Calculated properties

1. low-density amorphous InGaZnO$_{4}$ (5.53 g/cm³), O atom (bonded to 2 In and 2 Ga; 3.66 Å from the defect) at interstitial H (charge +1; as a hydroxyl; nearest metals In at 2.6 Å, In at 2.6 Å, Zn at 2.8 Å, Ga at 3.0 Å and Ga at 3.0 Å): r²SCAN (remark: not checked against measurements; a learned potential made the glass; without the cell's charged background, about 0.2 eV higher per unit of positive charge; with the core hole its sign may differ) initial-state O 1s core-level shift (CLS) from the mean O binding energy in the defect-free film 0.71 eV, ΔE$_{B}$(O 1s, initial state) with respect to the same site in the defect-free cell 0.11 eV